Simulation summary

transition-state theory on rev-vdW-DF2//r2SCAN+rVV10 predicts that the reaction MoOF4 → MoF4* + O* at a full inhibitor layer of butanethiol (bound by BuSH → C4H9S* + ½ H2; 6.1 per nm²), less one molecule per cell, on clean tungsten (110) surface (10 Pa gas pressure, 1.48 nm² cell) (remark: not checked against measurements; from a constrained structure, not a true saddle; the rate leaves out the wait in a deeper state, so may be far too fast; the reference layer relaxed to a lower form; the top may be a constrained point on the way into the layer; with estimated vibrations) has a log10 of the back-reaction rate constant in s⁻¹ at 400 °C of -2.3 and a log10 of the fraction of impinging molecules that react at 400 °C of 0.0.